Computed values

tetragonal Hg4MnTe4Se (#82); PBEsol; magnetization M 0.0 Bohr magnetons per atom
half-Heusler YAuPb; LDA; magnetization M 0.0 Bohr magnetons per atom
monoclinic Y4Ga2O (#11); r2SCAN (remark: the magnetic order is undecided); magnetization M 0.1 Bohr magnetons per atom
rhombohedral CsTlO2 (#166); vdW-DF-cx; magnetization M 0.0 Bohr magnetons per atom
monoclinic Hf3ZrN (#10); r²SCAN+rVV10; magnetization M 0.0 Bohr magnetons per atom
cubic LuTaRu2 (#225); r2SCAN; magnetization M 0.0 Bohr magnetons per atom
monoclinic Ca2CdTeO6 (#14); r²SCAN+rVV10; magnetization M 0.0 Bohr magnetons per atom
ZrAgIn2 (P4/mmm); r2SCAN; magnetization M 0.0 Bohr magnetons per atom
orthorhombic Mg3CdO4 (#31); HSE06; magnetization M 0.0 Bohr magnetons per atom
Ba8Bi15AsO48 (P312); r2SCAN; magnetization M 0.0 Bohr magnetons per atom
TbHfON (R3m); r2SCAN (remark: 4f moments left out); magnetization M 0.0 Bohr magnetons per atom
trigonal Li2CeCl6 (#162); r²SCAN+rVV10; magnetization M 0.0 Bohr magnetons per atom
orthorhombic Hf3Cu2Ge3 (#63); r2SCAN; magnetization M 0.0 Bohr magnetons per atom
tetragonal KPd4Sn2 (#140); r2SCAN; magnetization M 0.0 Bohr magnetons per atom
Magnéli phase V5O9; r2SCAN; magnetization M 0.5 Bohr magnetons per atom
triclinic AuTi7(CO3)16 (#2); r2SCAN (remark: the magnetic order is undecided); magnetization M 0.0 Bohr magnetons per atom
triclinic Ni7PtSi8 (#2); revTPSS; magnetization M 0.0 Bohr magnetons per atom
La5Pt2O12 (C2/m); r2SCAN (remark: the magnetic order is undecided); magnetization M 0.1 Bohr magnetons per atom
orthorhombic Mn6CoRu (#65); r2SCAN; magnetization M 1.1 Bohr magnetons per atom
orthorhombic SrCu5Ga7 (#44); r2SCAN; magnetization M 0.0 Bohr magnetons per atom
Y5AsTe4 (I4/mmm); r²SCAN+rVV10; magnetization M 0.0 Bohr magnetons per atom
cubic Ti4Zn2N (#227); r2SCAN; magnetization M 0.0 Bohr magnetons per atom
Y3Hf5N8 (R-3m); r2SCAN; magnetization M 0.0 Bohr magnetons per atom
WC-type ZrSe (P-6m2); r²SCAN+rVV10; magnetization M 0.0 Bohr magnetons per atom